Within DFT-PBE, CaPt2B2 [Fddd] is found to have a magnetic moment of 0.00 μB/atom.
As2 Cs1 H1 O6 [I4̄] was studied in DFT (r2SCAN), where its magnetic moment equals 0.00 μB/atom.
Within DFT-PBE, ν-dysprosium borate (remark: 4f moments left out) is found to have a magnetic moment of 0.00 μB/atom.
elpasolite Rb₂NaAlF₆ [Fm3̄m] was studied in r2SCAN+rVV10, where its magnetic moment equals 0.00 μB/atom.
Within DFT (r2SCAN), F5 Li2 Pd1 [C2/c] is found to have a magnetic moment of 0.00 μB/atom.
MnAl2Te4 [I-42m] was studied in r2SCAN+rVV10, where its magnetic moment equals 0.00 μB/atom.
Within r2SCAN+rVV10, ZrCuGe2 [P4/nmm] is found to have a magnetic moment of 0.00 μB/atom.
scheelite-type dysprosium niobate was studied in DFT (r2SCAN) (remark: 4f moments left out), where its magnetic moment equals 0.00 μB/atom.
Within DFT-PBE, iridium ditelluride [Pa3̄] is found to have a magnetic moment of 0.00 μB/atom.
Mn1 Ni1 Sc1 [Imma] was studied in DFT (r2SCAN), where its magnetic moment equals 1.00 μB/atom.
Within DFT (r2SCAN), Cu2Mn4Te5 [C2] is found to have a magnetic moment of 0.00 μB/atom.
Within DFT (r2SCAN), Cu2 Fe1 Mn1 P2 [P4₂22] is found to have a magnetic moment of 0.00 μB/atom.
Cd1 In2 Na1 Sn1 [P4/nmm] was studied in DFT (r2SCAN), where its magnetic moment equals 0.00 μB/atom.
Hf1 Ni1 Re1 Ta1 [F4̄3m] was studied in DFT (r2SCAN), where its magnetic moment equals 0.00 μB/atom.
Cr1 F3 In1 [I4/mcm] was studied in r2SCAN+U, where its magnetic moment equals 0.00 μB/atom.
Within DFT-PBE, Au1 Cs1 Se3 [C2/c] is found to have a magnetic moment of 0.00 μB/atom.